Computed values

- ZnTaO$_{3}$ [P-1]: r2SCAN bulk modulus B$_{0}$ 161 GPa
- Li$_{11}$Mg$_{2}$Ga$_{5}$Al$_{6}$O$_{24}$ [P1]: r2SCAN bulk modulus B$_{0}$ 99 GPa